CuScTe2 (space group P3m1, #156), temperature: 900, bands: hse06, carriers: electrons, doping: 19 / r2SCAN's bands fitted to HSE06's (with spin-orbit coupling) / energy gap Eg of the band structure used, at the HSE06+SOC level 0.72 eV
Cu3Au3Nb2Se8 (space group R3m, #160), temperature: 600, bands: hse06, carriers: holes, doping: 19 / r2SCAN's bands fitted to HSE06's (with spin-orbit coupling) / energy gap Eg of the band structure used, at the HSE06+SOC level 1.81 eV
Lu3Au3Sb4 (space group I-43d, #220), temperature: 600, bands: hse06, carriers: holes, doping: 19 / r2SCAN's bands fitted to HSE06's (with spin-orbit coupling) / energy gap Eg of the band structure used, at the HSE06+SOC level 0.90 eV
MgTe9 (space group C2, #5), temperature: 600, bands: hse06, carriers: holes, doping: 19 / r2SCAN's bands fitted to HSE06's (with spin-orbit coupling) / energy gap Eg of the band structure used, at the HSE06+SOC level 1.00 eV
CsGe7P15 (space group R3m, #160), temperature: 900, bands: hse06, carriers: electrons, doping: 19 / r2SCAN's bands fitted to HSE06's (with spin-orbit coupling) / energy gap Eg of the band structure used, at the HSE06+SOC level 1.38 eV
CdZnSb2 (space group P21/c, #14), temperature: 600, bands: hse06, carriers: holes, doping: 19 / r2SCAN's bands fitted to HSE06's (with spin-orbit coupling) / energy gap Eg of the band structure used, at the HSE06+SOC level 0.47 eV
Y4C3 (space group I-43d, #220), temperature: 600, bands: hse06, carriers: holes, doping: 19 / r2SCAN's bands fitted to HSE06's (with spin-orbit coupling) / energy gap Eg of the band structure used, at the HSE06+SOC level 1.13 eV
Ag2HgSiTe4 (space group Pmn21, #31) / r2SCAN's bands fitted to HSE06's (with spin-orbit coupling) / energy gap Eg of the band structure used, at the HSE06+SOC level 0.60 eV